Formula  Symmetry  Method  ⟨dNN⟩ (Mn site, 12-fold coordination) [Å]
MnCo2Ni3  C2/m  DFT-PBEsol  2.491
MnPd₂Co  Cm, #8  DFT-PBE  2.712
Ni₂Pt₃Mn  P2/m, #10  DFT-PBEsol  2.665
CrMnB₇C  Pm, #6  DFT-PBEsol  2.129